Computed values

MgIrO₄ (space group Cmmm, No. 65) by DFT-r2SCAN → particle elongation (Gibbs–Wulff construction) 1.16, ECS flatness 1.59, proportion of the equilibrium particle surface occupied by the dominant facet type 41 %, average surface energy γ_avg of the Wulff particle 1.003 J/m², formation energy ΔEf for a 5 nm crystallite -1.376 eV atom⁻¹, Wadell sphericity of the Wulff polyhedron 0.87